Computed values

We ran PBE on Ni6ScC2TeS (#6) and found that its calculated band gap is 0.00 eV. When an As atom occupying a Sn lattice site (3-fold site) in PtSiCSn (#160) (25% As) is calculated with rev-vdW-DF2, the density of states within about 0.4 eV of the Fermi level is 0.250 states/eV per atom. When the (110) surface of AuCdSb (F-43m) (4.7 Å film) is calculated with LDA, the surface energy is 0.84 J/m2. We ran MACE-MPA-0 (machine-learned potential) on Ta8B3C (#89) and found that its bulk modulus is 262 GPa. When platinum disulphide (PtS2) (#164) is calculated with PBE+D3(BJ), the lattice constant a is 3.584 Å, the lattice constant c is 4.643 Å, the density is 8.334 g/cm³, the mean distance to the nearest neighbour is 2.396 Å and the mean spacing of the layers is 4.643 Å. Measurements on it find a = 3.537 Å (CdI2 type) and a density of 7.66 g/cm³ (hexagonal, powder). When an Al atom occupying a Zn lattice site (site 1 of 2) in Zn2CdTe3 (#186) (1 in 12) is calculated with PBEsol (remark: doubtful), the substitution energy is 0.91 eV. We ran LDA on cubic barium dichloride(111) (#225) (12.5 Å film) and found that its surface energy is 0.27 J/m2. We ran PBE0+D3(BJ)-ATM on the (11-20) surface of wurtzite GaSb (P63mc) (12.8 Å film) and found that its ionization energy is 5.24 eV. As measured, GaSb (F-43m) has an ionisation energy of 4.8 eV (photoemission threshold). When the (001) surface of NiAl2 (Immm) (8.0 Å film) is calculated with PBE, the surface energy is 1.54 J/m2. We ran r2SCAN on In substituting for Si (site 3 of 3) in Si5C3Ge2 (I-4m2) (20% In) and found that its density of states within about 0.4 eV of the Fermi level is 0.116 states/eV per atom. When the (001) face of zirconium dodecaboride (ZrB12) (#225) (7.4 Å film) is calculated with r2SCAN, the work function is 5.44 eV. We ran PBE+D3(BJ) on Ga2CO(11-20) (#156) (10.0 Å film) and found that its work function is 4.84 eV. When GaInSb2(11-20) (#156) (4.4 Å film) is calculated with PBE (remark: doubtful: it includes the strain energy of another functional's geometry), the surface energy is 0.28 J/m2. We ran PET-OMAD-S (machine-learned potential) on WHfCN(11-20) (#156) (8.9 Å film) and found that its surface energy is 2.89 J/m2. When a neutral Pb vacancy defect in Pb2MgS2Se (#12) (30-atom cell) is calculated with revTPSS, the calculated widest gap near the Fermi level is 0.807 eV and the calculated gap between filled and empty levels is 0.000 eV. We ran HSE06 on ZnCdMgTe3 (#156) and found that its calculated widest gap near the Fermi level is 1.888 eV and its calculated gap between filled and empty levels is 1.888 eV. We ran LDA on a P atom occupying an O lattice site (next to 3 Al) in AlGaIn2O6 (#187) (1 in 18) and found that its net spin moment of the cell is 0.943 μB and its largest spin moment on one atom is 0.488 μB. We ran PBEsol on orthorhombic platinum monosilicide(010) (#62) (9.0 Å film) and found that its mean distance to the nearest neighbour is 2.377 Å, its distance between the film's outermost nuclei is 7.187 Å and its shortest distance between two atoms is 2.334 Å. We ran WC on the (100) face of lithium cobalt(II) phosphate (LiCoPO4) (#82) (4.8 Å film) and found that its net magnetic moment is 0.43 μB/atom. When HgCdS2(11-20) (#156) (4.2 Å film) is calculated with PBE+D3(BJ), the electron affinity is 3.84 eV. When HgSc3NaSb3As (#160) is calculated with PBE, the calculated band gap is 0.25 eV. When wurtzite aluminum monophosphide(11-20) (#186) (7.7 Å film) is calculated with HSE06@PBE, the calculated smallest direct gap is 2.627 eV. Experimentally, bulk AlP (zincblende, F-43m) has a smallest direct gap of 3.63 eV (at zone centre, extrapolated to 0 K). We ran MACE-MPA-0+D3(BJ) (machine-learned potential) on the (010) face of hafnium titanate (HfTiO4) (#7) (4.9 Å film) and found that its surface energy is 0.98 J/m2. We ran PBE on Ga substituting for As (4-fold site) in YCuAs2 (P4/nmm) (1 in 16) and found that its lattice constant a is 3.953 Å, its lattice constant c is 9.732 Å, its mean distance from the doped site to its 4 nearest neighbours is 2.477 Å and its change in volume per atom is 0.310 %.